DFT results

Mg1 Si23 (space group Pm-3n, #223), temperature: 1200
functional: PET-MAD
difference between the highest and lowest coefficients of linear thermal expansion along the lattice axes over 300–1200 K, from molecular dynamics with a universal machine-learning interatomic potential: 0.0 ppm/K